First-principles data

DFT (r2SCAN) predicts that orthorhombic Li₂SrTa₂O₇ (#63) has an average Bader volume per Li atom of 3.1 Å³, an average Bader volume per Sr atom of 15.3 Å³, an average Bader volume per Ta atom of 9.0 Å³ and an average Bader volume per O atom of 14.5 Å³.

DFT (r2SCAN) gives orthorhombic SrAu₅Ga₂ (#71) an average Bader volume per Sr atom of 19.0 Å³, an average Bader volume per Au atom of 23.1 Å³ and an average Bader volume per Ga atom of 14.4 Å³.

r2SCAN+rVV10 gives triclinic Te₃SeO₈ (#2) an average Bader volume per Te atom of 15.8 Å³, an average Bader volume per Se atom of 16.6 Å³ and an average Bader volume per O atom of 13.9 Å³.

r2SCAN+rVV10 predicts that orthorhombic In₂S₃ (#55) has an average Bader volume per In atom of 17.6 Å³ and an average Bader volume per S atom of 28.1 Å³.

r2SCAN+rVV10 gives Rb2NaTlCl6 (P21/c) an average Bader volume per Rb atom of 28.4 Å³, an average Bader volume per Na atom of 8.8 Å³, an average Bader volume per Tl atom of 17.3 Å³ and an average Bader volume per Cl atom of 33.4 Å³.

DFT (r2SCAN) predicts that monoclinic Zr₄CoCuAs₂ (#6) has an average Bader volume per Zr atom of 15.2 Å³, an average Bader volume per Co atom of 18.7 Å³, an average Bader volume per Cu atom of 18.5 Å³ and an average Bader volume per As atom of 22.5 Å³.

DFT (r2SCAN) predicts that tetragonal Sc₂RuInC (#123) has an average Bader volume per Sc atom of 10.9 Å³, an average Bader volume per Ru atom of 21.3 Å³, an average Bader volume per In atom of 27.6 Å³ and an average Bader volume per C atom of 12.4 Å³.

DFT (r2SCAN) gives α-ThNi₂P₂ an average Bader volume per Th atom of 20.4 Å³, an average Bader volume per Ni atom of 11.9 Å³ and an average Bader volume per P atom of 17.5 Å³.

r2SCAN+rVV10 gives KIn3Cl6 (P21/c) an average Bader volume per K atom of 21.1 Å³, an average Bader volume per In atom of 24.9 Å³ and an average Bader volume per Cl atom of 31.9 Å³.

r2SCAN+rVV10 predicts that trigonal CsCaErBr₆ (#149) has an average Bader volume per Cs atom of 40.3 Å³, an average Bader volume per Ca atom of 13.7 Å³, an average Bader volume per Er atom of 15.1 Å³ and an average Bader volume per Br atom of 43.0 Å³.

DFT (r2SCAN) gives hexagonal Sc₂Co₃Al (#194) an average Bader volume per Sc atom of 11.1 Å³, an average Bader volume per Co atom of 17.9 Å³ and an average Bader volume per Al atom of 12.2 Å³.

DFT (r2SCAN) gives cubic Sc₇Hf (#225) an average Bader volume per Sc atom of 19.3 Å³ and an average Bader volume per Hf atom of 53.8 Å³.

DFT (r2SCAN) predicts that tetragonal NdFe₄B₄ (#86) has an average Bader volume per Nd atom of 17.4 Å³, an average Bader volume per Fe atom of 10.4 Å³ and an average Bader volume per B atom of 9.7 Å³.

DFT (r2SCAN) gives orthorhombic Gd₁₁Ni₄In₉ (#65) an average Bader volume per Gd atom of 20.0 Å³, an average Bader volume per Ni atom of 20.8 Å³ and an average Bader volume per In atom of 30.7 Å³.

DFT (r2SCAN) gives benitoite-type BaSi₄O₉ an average Bader volume per Ba atom of 25.0 Å³, an average Bader volume per Si atom of 2.7 Å³ and an average Bader volume per O atom of 14.9 Å³.

r2SCAN+U predicts that triclinic MgCr₃Am₄O₁₂ (#2) has an average Bader volume per Mg atom of 4.2 Å³, an average Bader volume per Cr atom of 7.3 Å³, an average Bader volume per Am atom of 16.4 Å³ and an average Bader volume per O atom of 11.4 Å³.